DFT results

According to LDA, SiSn (space group Pmma) (-1% uniaxial strain along [010]) has an E_strain of 0.848 meV/atom and a uniaxial stress σ (positive in tension) of -1.029 GPa.
At the PBE level, Li3SbNi2O6 (space group C2/c) shows a formation energy from the elements of -1.41 eV per atom.